Calculated properties

r2SCAN with HSE06's shift run on amorphous Ge64W21Ti9Bi6 oxide (remark: a learned potential made the glass) finished: calculated Tauc gap = 4.49 eV, refractive index at 633 nm = 1.750
r2SCAN with HSE06's shift run on gallium-germanium-tellurium-sulfur glass (18 at.% Ga, 9 at.% Ge, 66 at.% Te and 7 at.% S) (remark: a learned potential made the glass) finished: refractive index at 1550 nm = 3.807